First-principles data

Calculations on the 9 O atoms (those within 4 Å of the defect) at an O vacancy (charge +2; the missing O was bonded to 2 In and 1 Zn; nearest metals In at 2.2 Å, Zn at 2.3 Å, In at 2.4 Å, Ga at 3.2 Å and In at 3.5 Å) in amorphous InGaZnO4 of low density (4.75 g/cm³) with DFT-r2SCAN (remark: not checked against measurements; a learned potential made the glass; includes a lasting rearrangement of the glass; without the cell's charged background, about 0.2 eV higher per unit of positive charge) yield an average initial-state O 1s core-level binding energy shift relative to the same atoms in the defect-free structure of 0.32 eV.